First-principles data

With r²SCAN+rVV10 on rescaled rev-vdW-DF2 geometries, we obtain for one Ga atom filling a single Ta vacancy 4.2 Å beneath the Si-terminated (10-12) facet of TaSi2 (remark: the same calculation in rev-vdW-DF2 missed its lab check on pure metals) a substitutional incorporation energy (Ga source: gaseous GaH3 minus 3/2 H2, Ta sink: crystalline Ta) of 2.70 eV.

With rev-vdW-DF2, we obtain for substitutional Cl on one Al site 2.9 Å below the Al-terminated NiAl(100) surface (remark: this method missed its lab check on pure metals; the clean slab may be magnetic; run without spin, though it may be magnetic) a substitution energy ΔE_sub (Cl source: HCl gas minus 0.5 H2, Al sink: solid Al) of 3.87 eV.

Calculations on substitutional H on one Al site 4.0 Å below the Al-terminated Al3Ta(110) surface (H sits at the side of the vacancy, whose formation is included) with r²SCAN+rVV10 on rescaled rev-vdW-DF2 geometries (remark: the same calculation in rev-vdW-DF2 missed its lab check on pure metals) yield a substitution energy (H taken from gaseous ½ H2, Al returned to solid Al) of 1.96 eV.

Calculations on Si in place of one Ti atom 1.3 Å below the Si-terminated C49-TiSi2(021) surface (axes a < c < b, Si relaxes off the site) with r²SCAN+rVV10 on rescaled rev-vdW-DF2 geometries (remark: the same calculation in rev-vdW-DF2 missed its lab check on pure metals; the real surface would probably be partly covered by its own adatoms) yield a formation energy of substitutional Si on the Ti site (referenced to the elemental solids) of 3.23 eV.

Calculations on As in place of one Al atom 2.8 Å below the Al-terminated RuAl(100) surface with RPBE on rescaled rev-vdW-DF2 geometries (remark: the same calculation in rev-vdW-DF2 missed its lab check on pure metals) yield a substitutional incorporation energy (As source: gaseous AsH3 minus 3/2 H2, Al sink: crystalline Al) of 0.61 eV and a solute segregation energy (zero at the corresponding site 5.8 Å deep, negative where this site is more stable) of 0.30 eV.

Calculations on a single Sb_Mo defect on a site 0.7 Å under the stepped (321) surface of Mo with RPBE on rescaled rev-vdW-DF2 geometries (remark: the same calculation in rev-vdW-DF2 missed its lab check on pure metals) yield a substitutional incorporation energy (Sb source: gaseous SbH3 minus 3/2 H2, Mo sink: crystalline Mo) of -2.50 eV and a solute segregation energy (zero at the corresponding site 4.0 Å deep, negative where this site is more stable) of -2.42 eV.

With rev-vdW-DF2, we obtain for the Cl_Cu defect 4.1 Å below the Cu(111) surface (remark: this method missed its lab check on pure metals) a substitution energy ΔE_sub (Cl source: HCl gas minus 0.5 H2, Cu sink: solid Cu) of 2.18 eV.

Calculations on the C_W defect 2.2 Å below the W(110) surface (C displaced from the lattice site after relaxation) with r²SCAN+rVV10 on rescaled rev-vdW-DF2 geometries (remark: the same calculation in rev-vdW-DF2 missed its lab check on pure metals) yield a substitution energy E_subst with CH4 gas minus 2 H2 as the C source and solid W as the W sink of 4.29 eV and a solute segregation energy (zero at the corresponding site 4.4 Å deep, negative where this site is more stable) of -0.43 eV.

With r²SCAN+rVV10 on rescaled rev-vdW-DF2 geometries, we obtain for substitutional C on one Sc site 4.8 Å below the Sc-terminated ScSi(010) surface (axes c < a < b, C relaxes off the site) (remark: the same calculation in rev-vdW-DF2 missed its lab check on pure metals; run without spin, though it may be magnetic; metastable, as the impurity lies lower away from the site) a substitution energy E_subst with CH4 gas minus 2 H2 as the C source and solid Sc as the Sc sink of 6.36 eV.

With BEEF-vdW on rescaled rev-vdW-DF2 geometries, we obtain for the C_Al defect 4.1 Å beneath the Al/Co-terminated (110) surface of CoAl (C displaced from the lattice site after relaxation) (remark: the same calculation in rev-vdW-DF2 missed its lab check on pure metals) a substitution energy E_subst with CH4 gas minus 2 H2 as the C source and solid Al as the Al sink of 5.13 eV.

Calculations on Mg in place of one Rh atom in the top plane of the Rh(110) surface with rev-vdW-DF2 (remark: this method missed its lab check on pure metals) yield a formation energy of substitutional Mg on the Rh site (referenced to the elemental solids) of -1.92 eV and a solute segregation energy (zero at the corresponding site 5.2 Å deep, negative where this site is more stable) of -1.13 eV.

With BEEF-vdW on rescaled rev-vdW-DF2 geometries, we obtain for Si-doped Nb(110) (one substitutional Si in the topmost layer) (remark: the same calculation in rev-vdW-DF2 missed its lab check on pure metals) a formation energy of substitutional Si on the Nb site (referenced to the elemental solids) of -1.31 eV and a solute segregation energy (zero at the corresponding site 4.6 Å deep, negative where this site is more stable) of -0.25 eV.

With rev-vdW-DF2, we obtain for a single fluorine atom substituted into the ruthenium lattice 4.6 Å beneath the (10-10) face (remark: this method missed its lab check on pure metals) a substitution energy ΔE_sub (F source: HF gas minus 0.5 H2, Ru sink: solid Ru) of 4.41 eV.

Calculations on the P_Al defect 4.7 Å below the Al(111) surface with BEEF-vdW on rescaled rev-vdW-DF2 geometries (remark: the same calculation in rev-vdW-DF2 missed its lab check on pure metals) yield a substitutional incorporation energy (P source: gaseous PH3 minus 3/2 H2, Al sink: crystalline Al) of 0.37 eV.

With rev-vdW-DF2, we obtain for substitutional Ge on one Al site 4.0 Å below the Al-terminated Al3Ti(110) surface (remark: this method missed its lab check on pure metals) a formation energy of substitutional Ge on the Al site (referenced to the elemental solids) of -0.22 eV.

Calculations on substitutional O on the Ni site 4.4 Å below the Ni-terminated δ-Ni2Si(100) surface (O relaxes to an off-site position, axes chosen so that b < a < c) with r²SCAN+rVV10 on rescaled rev-vdW-DF2 geometries (remark: the same calculation in rev-vdW-DF2 missed its lab check on pure metals; the clean slab may be magnetic) yield a substitutional incorporation energy of O from H2O gas, with H2 released and the displaced Ni placed in ferromagnetic solid Ni of 2.61 eV.

Calculations on the F_Si defect in the topmost plane of the Si-terminated (011) surface of PtSi (F relaxes to an off-site position, axes chosen so that b < a < c) with RPBE on rescaled rev-vdW-DF2 geometries (remark: the same calculation in rev-vdW-DF2 missed its lab check on pure metals; metastable, as the impurity lies over 1 eV lower away from the site) yield a substitution energy ΔE_sub (F source: HF gas minus 0.5 H2, Si sink: solid Si) of 1.02 eV and a solute segregation energy (zero at the corresponding site 5.1 Å deep, negative where this site is more stable) of -1.56 eV.

Calculations on the W_Ti defect 2.2 Å below the Ti(0001) surface with rev-vdW-DF2 (remark: this method missed its lab check on pure metals; magnetic, but relaxed without spin) yield a formation energy of substitutional W on the Ti site (referenced to the elemental solids) of 0.57 eV.

Calculations on substitutional Mg on one Si site 1.5 Å below the Si-terminated IrSi(011) surface (crystal axes b, a, c in order of increasing length) with RPBE on rescaled rev-vdW-DF2 geometries (remark: the same calculation in rev-vdW-DF2 missed its lab check on pure metals) yield a formation energy of substitutional Mg on the Si site (referenced to the elemental solids) of 1.69 eV.

With BEEF-vdW on rescaled rev-vdW-DF2 geometries, we obtain for the S_Ir defect 3.8 Å below the Ir(100) surface (remark: the same calculation in rev-vdW-DF2 missed its lab check on pure metals; the real surface reconstructs, unlike this one) a substitution energy of S for Ir (S referenced to gas-phase H2S minus H2, Ir to solid Ir) of 2.60 eV.

Calculations on Al/Rh-terminated RhAl(110) with one Rh atom 2.3 Å below the surface replaced by In with BEEF-vdW on rescaled rev-vdW-DF2 geometries (remark: the same calculation in rev-vdW-DF2 missed its lab check on pure metals; metastable, as a structure with a displaced host atom lies over 1 eV lower) yield a substitutional incorporation energy (In source: gaseous InH3 minus 3/2 H2, Rh sink: crystalline Rh) of 1.16 eV and a solute segregation energy (zero at the corresponding site 4.3 Å deep, negative where this site is more stable) of -0.87 eV.

Calculations on germanium replacing one molybdenum atom 4.6 Å below the tetragonal MoSi2(110) surface terminated by molybdenum and silicon with rev-vdW-DF2 (remark: this method missed its lab check on pure metals) yield a formation energy of substitutional Ge on the Mo site (referenced to the elemental solids) of 4.80 eV.

With RPBE on r²SCAN geometries, we obtain for amorphous TaC with one Ta atom replaced by Na (averaged over the different sites) (remark: not checked against measurements; a learned potential made the glass) an E_sub with μ_Na and μ_Ta set to the bulk elements of 2.61 eV.

With rev-vdW-DF2, we obtain for Co/Si-terminated CoSi2(110) with one Si atom 3.8 Å below the surface replaced by Mo (remark: this method missed its lab check on pure metals) a formation energy of substitutional Mo on the Si site (referenced to the elemental solids) of 0.74 eV.

With rev-vdW-DF2, we obtain for the C_Co defect 3.0 Å beneath the Co/Si-terminated (100) surface of CoSi (C displaced from the lattice site after relaxation) (remark: this method missed its lab check on pure metals; the clean slab may be magnetic; metastable, as the impurity lies lower away from the site) an E_sub (C vs. CH4(g) − 2 H2(g), Co vs. FM solid Co) of 4.48 eV.

With RPBE on r²SCAN geometries, we obtain for amorphous Ta36Si14N50 with one Ta atom replaced by Sn (averaged over the different sites) (remark: not checked against measurements; a learned potential made the glass; the glass settled further at some sites; only 1 site gave a value) an E_sub with μ_Sn and μ_Ta set to the bulk elements of 3.07 eV.

Calculations on substitutional C on one Si site 3.2 Å below the Si-terminated Mo3Si(110) surface (C displaced from the lattice site after relaxation) with RPBE on rescaled rev-vdW-DF2 geometries (remark: the same calculation in rev-vdW-DF2 missed its lab check on pure metals) yield a substitution energy E_subst with CH4 gas minus 2 H2 as the C source and solid Si as the Si sink of 5.16 eV.

With PBEsol on r²SCAN geometries, we obtain for amorphous Cu50Ta50 with one Ta atom replaced by Rh (averaged over the different sites) (remark: not checked against measurements; a learned potential made the glass; only 2 sites gave a value) an E_sub with μ_Rh and μ_Ta set to the bulk elements of -0.77 eV.

Calculations on substitutional Br at a top-layer Si site of the Si-terminated tetragonal WSi2(112) surface (Br displaced from the lattice site after relaxation) with RPBE on rescaled rev-vdW-DF2 geometries (remark: the same calculation in rev-vdW-DF2 missed its lab check on pure metals) yield a substitution energy ΔE_sub (Br source: HBr gas minus 0.5 H2, Si sink: solid Si) of -0.21 eV and a solute segregation energy (zero at the corresponding site 4.4 Å deep, negative where this site is more stable) of -4.90 eV.

With BEEF-vdW on rescaled rev-vdW-DF2 geometries, we obtain for substitutional Ge on one Si site 4.1 Å below the Si-terminated NbSi2(10-12) surface (remark: the same calculation in rev-vdW-DF2 missed its lab check on pure metals) a formation energy of substitutional Ge on the Si site (referenced to the elemental solids) of 0.49 eV.

Calculations on the O_Ni defect 5.0 Å beneath the Ni/Si-terminated (010) surface of NiSi (O relaxes to an off-site position, axes chosen so that b < a < c) with BEEF-vdW on rescaled rev-vdW-DF2 geometries (remark: the same calculation in rev-vdW-DF2 missed its lab check on pure metals) yield a substitutional incorporation energy of O from H2O gas, with H2 released and the displaced Ni placed in ferromagnetic solid Ni of 2.42 eV.

With r²SCAN+rVV10 on rescaled rev-vdW-DF2 geometries, we obtain for N-substituted IrAl(110) (one Al replaced in the terminating Al/Ir plane) (N displaced from the lattice site after relaxation) (remark: the same calculation in rev-vdW-DF2 missed its lab check on pure metals; metastable, as the impurity lies lower away from the site) a substitutional incorporation energy (N source: gaseous NH3 minus 3/2 H2, Al sink: crystalline Al) of 4.82 eV and a solute segregation energy (zero at the corresponding site 4.4 Å deep, negative where this site is more stable) of -1.65 eV.